Calculated properties

When RhHCl2* + H* → RhCl2* + H2* on RhAl(110) (Al/Rh termination) is calculated with harmonic transition-state theory on r²SCAN+rVV10//rev-vdW-DF2 (remark: the same calculation in rev-vdW-DF2 missed its lab check on barriers), the log10 of the forward rate constant in s⁻¹ at 200 °C, per site at unit coverages is 4.7, the log10 of the forward rate constant in s⁻¹ at 300 °C, per site at unit coverages is 6.3, the log10 of the forward rate constant in s⁻¹ at 400 °C, per site at unit coverages is 7.3 and the log10 of the reverse rate coefficient in s⁻¹ per surface site at 300 °C, for unit coverages of the reacting species is 7.9.